Simulation summary

Y3RhPd2Sn3 (P-62m, no. 189) by r²SCAN => shear modulus μ 42.6 GPa, E 113 GPa, negative ratio of transverse to axial strain 0.32, density 8.09 g cm⁻³, bulk modulus −V(∂P/∂V) 106 GPa, universal anisotropy index A^U 1.8
Ba8InSn2 (C2/m, no. 12) by r²SCAN => volume scaling exponent of the magnetic moment 0.41, bulk modulus −V(∂P/∂V) 15.8 GPa
BaSi6 (Im-3m, no. 229) by r²SCAN => ε_2^inter(0.5 eV) 22, ε_2^inter(0.75 eV) 20, ε_2^inter(1 eV) 17, ε_2^inter(1.25 eV) 15, ε_2^inter(1.5 eV) 12, ε_2^inter(2 eV) 4.5
Ca2CuRhO6 (P21/c) by r²SCAN => worst-axis ρ_0λ 65.8 ×10⁻¹⁶ Ω m², current spin polarisation P -100 %